Calculated properties

DFT-HSE06 predicts that Sc$_2$SbS (#166) has a formation energy of -1.5 eV per atom.
DFT-PBEsol gives SrCu$_2$S$_4$ (#88) a formation energy of -0.6 eV per atom.
r²SCAN+rVV10 gives TlRhS$_2$ (#160) (remark: doubtful: it includes the strain energy of another functional's geometry) a formation energy of -0.6 eV per atom.
SOGGA predicts that C$_{16}$H$_{12}$N$_8$Te$_2$ (#2) (remark: doubtful: it includes the strain energy of another functional's geometry) has a formation energy of 0.1 eV per atom.